Simulation summary

Within HSE06, the OSZn2 (110) surface (space group I-42d) (thickness t = 8.7 Å) is found to have a surface energy of 0.6 J m⁻².

Within LDA, the CuInNi2 (100) surface (space group I-4m2) (thickness t = 5.6 Å) (remark: doubtful: it includes the strain energy of another functional's geometry) is found to have a surface energy of 2.0 J m⁻².

Within r²SCAN, the Ca4InPd (001) surface (space group C2/c) (thickness t = 11.2 Å) is found to have a surface energy of 0.7 J m⁻².

The (001) surface of TaMoB (space group Cmcm) (4.7 Å film) was studied in HSE06 (remark: doubtful: it includes the strain energy of another functional's geometry), where its surface energy equals 3.8 J m⁻².